r²SCAN+rVV10 gives tetragonal CsInSi2S6 (No. 140) a magnetization M of 0.0 Bohr magnetons per atom.

DFT-r2SCAN predicts that Be3Al3C3N (R3m) has a magnetization M of 0.0 Bohr magnetons per atom.